Calculated properties

compound & symmetry & system & theory & remark & result \\
\hline
ordered Hf$_{0.75}$Zr$_{0.25}$O$_2$ & No. 115 & neutral point defect V$_{\mathrm{O}}$ (site 1 of 4), 48-atom host supercell & DFT (PBEsol) & - & calculated largest eigenvalue gap in the neighborhood of the Fermi level 2.866 eV; calculated gap between the highest occupied and lowest unoccupied levels 1.114 eV \\
Ge3C & P3m1 & neutral Ge vacancy (site 6 of 6), 32-atom cell, Ge-rich & PBE+D3(BJ) & doubtful: it includes the strain energy of another functional's geometry & E$_{form}$ -0.77 eV \\
RuAsP & Pmn21 & (100) surface, 5.8 Å film & DFT-LDA & doubtful: it includes the strain energy of another functional's geometry & specific surface energy 1.97 J m⁻² \\
Ge (germanium) & No. 206 & (1 1 0) surface, 9.8 Å film with H-terminated surfaces & revPBE & - & density of states within about 0.2 eV of the Fermi energy 0.024 states/eV per atom \\